DFT results

| compound | symmetry | functional | remark | ΔE_mix vs. Pm InGaAl₂N₄ and Pm InGaAl₂P₄ [meV/atom] |
|---|---|---|---|---|
| InGaAl2P2N2 | Pm | LDA | doubtful: it includes the strain energy of another functional's geometry | 222.4 |